Calculated properties

Calculations on HfZr2P2 (P4/mbm) with r2SCAN yield a reflectance (450 nm) of 46 %, a reflectance (550 nm) of 44 %, a reflectance (633 nm) of 51 % and a reflectance (650 nm) of 53 %.
Calculations on HoPt2In (P63/mmc) with r2SCAN yield a reflectance (450 nm) of 45 %, a reflectance (550 nm) of 49 %, a reflectance (633 nm) of 56 % and a reflectance (650 nm) of 57 %.
Calculations on Y₄InAlO (Cmcm) with r2SCAN yield a reflectance (450 nm) of 45 %, a reflectance (550 nm) of 44 %, a reflectance (633 nm) of 53 % and a reflectance (650 nm) of 53 %.
Calculations on Ba₂Au₆Si₃ (P6̄2m) with r2SCAN yield a reflectance (450 nm) of 42 %, a reflectance (550 nm) of 46 %, a reflectance (633 nm) of 53 % and a reflectance (650 nm) of 53 %.
With r2SCAN, we obtain for Y₂IrPt₃Ge₄ (P4̄m2) a reflectance (450 nm) of 41 %, a reflectance (550 nm) of 47 %, a reflectance (633 nm) of 56 % and a reflectance (650 nm) of 57 %.
With r2SCAN, we obtain for Ba₂SrRuO₆ (Fm3̄m) a reflectance (450 nm) of 30 %, a reflectance (550 nm) of 21 %, a reflectance (633 nm) of 22 % and a reflectance (650 nm) of 22 %.
Calculations on LaCu₂Ga₂ (I4/mmm) with r2SCAN yield a reflectance (450 nm) of 48 %, a reflectance (550 nm) of 55 %, a reflectance (633 nm) of 62 % and a reflectance (650 nm) of 64 %.
With r2SCAN, we obtain for ScZrZn₄ (Immm) a reflectance (450 nm) of 42 %, a reflectance (550 nm) of 47 %, a reflectance (633 nm) of 53 % and a reflectance (650 nm) of 54 %.
With r2SCAN, we obtain for WMo₃ (R3̄m) a reflectance (450 nm) of 60 %, a reflectance (550 nm) of 59 %, a reflectance (633 nm) of 59 % and a reflectance (650 nm) of 58 %.
With r2SCAN, we obtain for Ag7Zn2Ga2 (Imm2) a reflectance (450 nm) of 64 %, a reflectance (550 nm) of 69 %, a reflectance (633 nm) of 78 % and a reflectance (650 nm) of 79 %.
With r2SCAN, we obtain for LuCu₂Si₂ (I4/mmm) a reflectance (450 nm) of 47 %, a reflectance (550 nm) of 48 %, a reflectance (633 nm) of 53 % and a reflectance (650 nm) of 53 %.
Calculations on TaNbMn₂ (P4/mmm) with r2SCAN yield a reflectance (450 nm) of 62 %, a reflectance (550 nm) of 62 %, a reflectance (633 nm) of 60 % and a reflectance (650 nm) of 60 %.
With r2SCAN, we obtain for TiV2B4 (Immm) a reflectance (450 nm) of 48 %, a reflectance (550 nm) of 52 %, a reflectance (633 nm) of 54 % and a reflectance (650 nm) of 55 %.
With r2SCAN, we obtain for BaCo2AsP (I4mm) a reflectance (450 nm) of 34 %, a reflectance (550 nm) of 39 %, a reflectance (633 nm) of 41 % and a reflectance (650 nm) of 41 %.
With r2SCAN, we obtain for Sr₂CaAu₄Zn₃ (P4̄m2) a reflectance (450 nm) of 65 %, a reflectance (550 nm) of 66 %, a reflectance (633 nm) of 67 % and a reflectance (650 nm) of 67 %.
With r2SCAN, we obtain for SrY₂Mg₃ (P4/mmm) a reflectance (450 nm) of 50 %, a reflectance (550 nm) of 51 %, a reflectance (633 nm) of 52 % and a reflectance (650 nm) of 53 %.
Calculations on UNi₂ (P6₃/mmc) with r2SCAN yield a reflectance (450 nm) of 61 %, a reflectance (550 nm) of 61 %, a reflectance (633 nm) of 62 % and a reflectance (650 nm) of 63 %.
With r2SCAN, we obtain for La₂NiPtP₂ (P6̄m2) a reflectance (450 nm) of 34 %, a reflectance (550 nm) of 43 %, a reflectance (633 nm) of 40 % and a reflectance (650 nm) of 40 %.
Calculations on YPd8Au2 (C2/m) with r2SCAN yield a reflectance (450 nm) of 56 %, a reflectance (550 nm) of 59 %, a reflectance (633 nm) of 61 % and a reflectance (650 nm) of 62 %.
With r2SCAN, we obtain for Pd₁₂Ga₃Al (P4/mmm) a reflectance (450 nm) of 61 %, a reflectance (550 nm) of 66 %, a reflectance (633 nm) of 63 % and a reflectance (650 nm) of 62 %.
Calculations on Ni₄CuAl₃ (P4/mmm) with r2SCAN yield a reflectance (450 nm) of 44 %, a reflectance (550 nm) of 52 %, a reflectance (633 nm) of 58 % and a reflectance (650 nm) of 59 %.
With r2SCAN, we obtain for CaScSn₆ (P4/mmm) a reflectance (450 nm) of 72 %, a reflectance (550 nm) of 76 %, a reflectance (633 nm) of 76 % and a reflectance (650 nm) of 76 %.
With r2SCAN, we obtain for Heusler Ru₂HfSn (Fm3̄m) a reflectance (450 nm) of 44 %, a reflectance (550 nm) of 54 %, a reflectance (633 nm) of 52 % and a reflectance (650 nm) of 51 %.
Calculations on Sr₂Ni₁₂P₇ (P6̄) with r2SCAN yield a reflectance (450 nm) of 40 %, a reflectance (550 nm) of 51 %, a reflectance (633 nm) of 56 % and a reflectance (650 nm) of 56 %.